{"formula": "monoclinic GeSiN2O", "sg": "P21", "case": "(100) surface, film thickness 14.5 Å", "xc": "PET-OMat-S (machine-learned potential)", "surface energy σ [J m-2]": 1.7}
{"formula": "wurtzite CdTe", "sg": "P63mc", "case": "(11-20) surface, film thickness 11.5 Å", "xc": "DFT (PBEsol)", "surface energy σ [J m-2]": 0.2}